Simulation summary

Mg at the Σ13(431)[-111] symmetric tilt GB in bcc Mo, Mo-site substitution, solute areal density 0.99 nm⁻² / r²SCAN / nearest-neighbour Mg–Mo spacing (minimum) 2.79 Å / net Bader charge of the Mg solute atom 1.56 e / grain boundary expansion relative to the clean boundary, measured along the boundary normal 0.01 Å
a-GaZnO (Ga:Zn = 1:1), O atom (bonded to 2 Ga and 1 Zn; 2.93 Å from the defect) at an O vacancy (charge 0; the missing O was bonded to 2 Ga and 1 Zn; nearest metals Ga at 1.5 Å, Ga at 1.7 Å, Zn at 2.5 Å, Ga at 3.5 Å and Ga at 3.8 Å) / HSE06 on r²SCAN geometries (remark: such values missed their lab check; a learned potential made the glass) / ¹⁷O NMR quadrupolar coupling parameter C_Q 5.06 MHz
CH3 adsorbed on Ru(10-15) precovered with 1.2 dmbd per nm², 1.69 nm² cell, dmbd: 2,3-dimethylbutadiene / rev-vdW-DF2 (remark: this method missed its lab check on clean surfaces; the clean surface's cell may differ in width) / ΔE_ads relative to the clean surface (positive = weaker adsorption) -0.01 eV
second transition state in the aqueous cleavage of the Si-O bond of SiH2(SiH3)-OH (a cluster model of silicon) by OH⁻, 3 further explicit waters, etchant at 1 mol/L, associative path; at this point: Si-O breaks / ωB97M-V/SMD//B3LYP-D4 / bond order (Wiberg) of the Si–O linkage to the departing fragment 0.16 / central Si atomic charge (IAO) 0.87 e / q_IAO(leaving O) -0.91 e